[DFT (PBEsol)] Mg and Hf co-doped wurtzite GaN (16.7% and 16.7% of cation sites, respectively), (0001) layer biaxially strained by +2%, one Ga₃₂Mg₈Hf₈N₄₈ quasirandom cell, no configurational averaging (remark: not checked against measurements): longitudinal wave velocity along the c axis at constant electric displacement = 6.10 km s⁻¹
[DFT-LDA] Al₀.₆₇Sc₀.₃₃N (wurtzite), B content 4.17% of cation sites, cell and ions relaxed to zero stress, single Al₃₀Sc₁₆B₂N₄₈ SQS cell: longitudinal wave velocity along the c axis at constant electric displacement = 8.63 km s⁻¹